Computed values

r²SCAN+U gives MnSn2F11 (C2) a width of the fully spin-polarized energy window below the VBM of 0.37 eV and an onset of opposite-spin states above the bottom of the conduction band of 2.13 eV.

r2SCAN predicts that tetragonal MgAl8 (#139) has a shear modulus of 43.0 GPa, an E of 110 GPa, a Poisson's ratio ν of 0.28, a ρ_calc of 2.68 g/cc, a bulk modulus B of 83.4 GPa and an elastic anisotropy (universal index) of 0.09.

r²SCAN+rVV10 gives monoclinic LiTl3Th2Te6 (#12) a Tl 6s electron count per atom (filled states) of 1.9, a centre of gravity of the occupied Tl 6s states with respect to the top of the valence band of -4.90 eV, a Tl 6p electron count per atom (filled states) of 1.0, a Th 6d electron count per atom (filled states) of 2.4, a Th 5f electron count per atom (filled states) of 0.6 and a centre of gravity of the occupied Th 5f states with respect to the top of the valence band of -1.45 eV.

r²SCAN+rVV10 gives monoclinic Tl3PaPu2Se6 (#12) a Tl 6s partial density of states at the Fermi level per eV per Tl atom of 0.001, a Tl 6p partial density of states at the Fermi level per eV per Tl atom of 0.036, a Pa 6d partial density of states at the Fermi level per eV per Pa atom of 0.22, a Pa 5f partial density of states at the Fermi level per eV per Pa atom of 0.72, a Pu 6d partial density of states at the Fermi level per eV per Pu atom of 0.12 and a Pu 5f partial density of states at the Fermi level per eV per Pu atom of 3.40.